DFT results

Q: What does rVV10 give for GeH$_2$ClI [Pna2$_1$] (under an applied pressure of 2 GPa)?
A: The calculated lowest direct bandgap is 2.733 eV.

Task: estimate the HSE06+D3(BJ) result for C6Br6 [P21/c].
Answer: calculated lowest direct bandgap 3.571 eV

Q: What does SCAN give for C$_4$H$_4$FN$_3$O [P2$_1$/c] (under an applied pressure of 6 GPa)?
A: The calculated lowest direct bandgap is 3.440 eV.

Q: What does RS-DDH give for CaK2Se2 [P-3m1] (+0.8% biaxial strain in the (10-10) plane)?
A: The calculated lowest direct bandgap is 3.523 eV.

Q: What does HISS give for CsHS (cesium hydrosulfide) [P2$_1$/m] (constrained to the CsHSe lattice)?
A: The calculated lowest direct bandgap is 4.473 eV and the m$_h$* (harmonic average over directions) is 1.499 mₑ.

Q: What does N12 give for Ga2Al3P5 [Cm] (+1.5% uniaxial strain along [100], other dimensions held)?
A: The calculated lowest direct bandgap is 2.227 eV.

Q: What does r2SCAN give for TiSn$_3$S$_7$Se [R3m] (+1% [0001] uniaxial strain)?
A: The calculated lowest direct bandgap is 0.855 eV.

Q: What does HSE06 give for RbLiMoO4 [P31c] (on the lattice of RbLiCrO4)?
A: The calculated lowest direct bandgap is 6.311 eV.

Task: estimate the HSEsol result for HfTi$_2$S$_4$Se$_2$ [P$\bar{3}$m1] (constrained to the HfZr$_2$S$_4$Se$_2$ lattice).
Answer: calculated lowest direct bandgap 1.007 eV and median of the optical transition energies 3.426 eV

Task: estimate the HSE06 result for rocksaline MgMoN$_2$.
Answer: calculated lowest direct bandgap 2.389 eV

Task: estimate the r2SCAN result for CaSn$_2$S$_3$ [P$\bar{3}$m1].
Answer: calculated lowest direct bandgap 0.685 eV

Q: What does MN15 give for CaBi$_2$O$_6$ [P$\bar{3}$1m] (ε$_{biax}$ = +1% in the (10$\bar{1}$0) plane)?
A: The calculated lowest direct bandgap is 4.657 eV.

Task: estimate the B3LYP result for MgSe (magnesium selenide) [R$\bar{3}$m].
Answer: calculated lowest direct bandgap 3.891 eV
In experiments on MgSe (zincblende, F-43m), the band gap is 4.0 eV.

Q: What does GW (G0W0 from PBEsol) give for CTe$_2$ (carbon ditelluride) [Pbcn]?
A: The calculated lowest direct bandgap is 1.734 eV.

Q: What does HSE06+D3 give for C$_4$H$_2$N$_4$S$_4$ [C2/c] (under an applied pressure of 6 GPa)?
A: The calculated lowest direct bandgap is 4.088 eV.

Task: estimate the GW (G0W0 from PBEsol) result for 2H-CuAlO2 [P63/mmc].
Answer: calculated lowest direct bandgap 3.157 eV